Compound & Case & Method & Hf-N Wiberg bond order (bond to the leaving group) & Intrinsic atomic orbital charge on the central Hf [e] & Intrinsic atomic orbital charge on the leaving N [e] \\
\hline
second transition state in the aqueous cleavage of the Hf-N bond of Hf(OH)3-NHHf(OH)3 (a cluster model of the oxidised surface of a nitride of Hf) by H2O2 (keeping its O-O bond) & 3 further explicit waters, etchant at 1 mol/L, a path on which the metal first binds the new group; at this point: H transfer & ωB97M-V/SMD//B3LYP-D4 & 0.45 & 1.70 & -1.00 \\